| crystal | space group | method | result |
|---|---|---|---|
| RhV$_2$S$_4$ | C2/m | r2SCAN meta-GGA | largest on-site spin moment (sphere-integrated) 1.56 μB |
| Mg$_{14}$CoSb | P-6m2 | r2SCAN meta-GGA | largest on-site spin moment (sphere-integrated) 1.84 μB |
| Ca5MnS6 | C2/m | r2SCAN meta-GGA | largest on-site spin moment (sphere-integrated) 4.50 μB |
| dititanium trioxide (Ti$_2$O$_3$) | Cm | r2SCAN+U | largest on-site spin moment (sphere-integrated) 0.66 μB |
| CaScSb | P4/nmm | r2SCAN+rVV10 | largest on-site spin moment (sphere-integrated) 0.42 μB |
| Rh$_2$Pt$_9$Ag | P4/mmm | r2SCAN meta-GGA | largest on-site spin moment (sphere-integrated) 0.82 μB |
| Sr$_2$Co$_3$ | P-3m1 | r2SCAN+rVV10 | largest on-site spin moment (sphere-integrated) 1.81 μB |
| VPd$_{12}$Al$_3$ | P4/mmm | r2SCAN meta-GGA | largest on-site spin moment (sphere-integrated) 1.46 μB |
| Mn$_4$SnO$_8$ | C2/m | r2SCAN+U | largest on-site spin moment (sphere-integrated) 3.37 μB |
| Hf2Co3Ga | P63/mmc | r2SCAN meta-GGA | largest on-site spin moment (sphere-integrated) 1.43 μB |
| K$_2$TlVCl$_6$ | P-1 | r2SCAN+U+rVV10 | largest on-site spin moment (sphere-integrated) 1.75 μB |
| NaReH$_2$Cl$_8$ | P-1 | r2SCAN+rVV10 | largest on-site spin moment (sphere-integrated) 1.20 μB |
| RbLiU$_2$S$_5$ | I4/mcm | r2SCAN meta-GGA | largest on-site spin moment (sphere-integrated) 1.87 μB; min E(other magnetic orders) − min E(altermagnetic orders) -7.0 meV per magnetic atom |
| Rb$_2$MnFeSe$_4$ | Fddd | r2SCAN+rVV10 | largest on-site spin moment (sphere-integrated) 3.46 μB |
| SrZnMnSe$_3$ | Cmcm | r2SCAN meta-GGA | largest on-site spin moment (sphere-integrated) 4.48 μB; min E(other magnetic orders) − min E(altermagnetic orders) -0.2 meV per magnetic atom |
| chromous phosphide (Cr$_3$P$_2$) | Pnma | r2SCAN meta-GGA | largest on-site spin moment (sphere-integrated) 2.91 μB; min E(other magnetic orders) − min E(altermagnetic orders) -83 meV per magnetic atom |
| Hf$_4$CoCu$_3$ | Pmm2 | r2SCAN meta-GGA | largest on-site spin moment (sphere-integrated) 0.88 μB |
| VCo$_2$Al$_3$ | P4/mmm | r2SCAN meta-GGA | largest on-site spin moment (sphere-integrated) 1.69 μB |
| FeGeOSe | Pca2$_1$ | r2SCAN+rVV10 | largest on-site spin moment (sphere-integrated) 3.14 μB; min E(other magnetic orders) − min E(altermagnetic orders) -1.1 meV per magnetic atom |
| MgZnNiMnTi$_4$O$_{12}$ | P1 | r2SCAN+U | largest on-site spin moment (sphere-integrated) 4.11 μB |
| V$_2$CrIr$_2$CuAl$_2$ | P-4m2 | r2SCAN meta-GGA | largest on-site spin moment (sphere-integrated) 1.61 μB |
| FrFeSe$_2$ | C2/c | r2SCAN+rVV10 | largest on-site spin moment (sphere-integrated) 3.37 μB |
| LaCr$_2$C$_2$ | I4/mmm | r2SCAN meta-GGA | largest on-site spin moment (sphere-integrated) 1.17 μB |
| BaRuO$_4$ | P2$_1$/c | r2SCAN meta-GGA | largest on-site spin moment (sphere-integrated) 0.79 μB; min E(other magnetic orders) − min E(altermagnetic orders) -4.3 meV per magnetic atom |